Within PBEsol, Ni₃Au₂AgPb₂ (No. 38) is found to have a ΔEf of 0.20 eV per atom.
Lu₂NBi (No. 129) (P = 4 GPa) was studied in r2SCAN, where its volumetric strain equals -4.441 %.
YFeCd₅ (No. 123) (biaxial ε∥ = -1.6%, (110) plane) was studied in PBEsol (remark: not the ground state), where its near-Fermi-level density of states (DOS, window half-width ≈ 0.4 eV) equals 0.828 states/eV per atom, its highest spin magnetic moment among all atomic sites equals 2.523 Bohr magnetons, its ΔE vs. the undeformed cell equals 3.450 meV per atom and its average in-plane normal stress (+ tensile, − compressive) equals -1.655 GPa.
Fe4ZnGaN2 (P-6m2) was studied in PBEsol (remark: doubtful: it relaxed to a cell whose proportions differ from the given one's by over 8%), where its S-wave velocity of the polycrystalline material equals 3.249 km s⁻¹ and its Debye characteristic temperature from elastic data equals 498.0 K.
InAl4AsSb4 (Imm2) (on the lattice of GaAl4AsSb4) was studied in evGW0@PBEsol, where its calculated band gap equals 1.62 eV.
Within PBEsol, Co₄AgRu₅ (No. 123) is found to have a ρ of 11.36 g/cm³, a mean distance to the closest neighbouring atom of 2.524 Å, a lattice parameter a of 2.590 Å, a lattice parameter c of 18.50 Å and an average distance from the Ru site to the atoms in its nearest-neighbour shell of 2.540 Å.
Within r2SCAN-L, SnTi₂Te₃Se₃ (No. 156) is found to have a near-Fermi-level density of states (DOS, window half-width ≈ 0.2 eV) of 0.411 states/eV per atom.
Within r2SCAN, ScGeNO₂ (No. 74) is found to have a ΔEf of -1.89 eV per atom.